Within r2SCAN+U, CuNiF5 (P-1) (remark: has imaginary modes; without LO-TO splitting) is found to have a highest-frequency Γ mode without LO–TO splitting of 657 cm-1.
Within r2SCAN+rVV10, AgBi5Te8 (F-43m) (absolute temperature 300 K) is found to have a cubic anharmonic force as a percentage of the harmonic force at classical thermal displacements of 25, a percentage share of four-phonon interactions in the scattering of heat-conducting phonons of 15 and a coherence contribution to lattice thermal conductivity in percent of 31.
KNaSO4 (P3m1) was studied in DFT-r2SCAN, where its energy above the hull (EAH) equals 14 meV/atom, its cohesive energy Ec equals 4.32 eV per atom and its D_calc equals 2.72 g/cm³.
Within r2SCAN+U, ZnCrVO4 (Imma) is found to have a volume per atom of 10.5 Å3/atom.